Simulation summary

Li4NCl (R-3m), -2% biaxial strain in the (0001) plane
functional: WC
remark: doubtful
hole mass (harmonic mean over directions): 0.968 m_e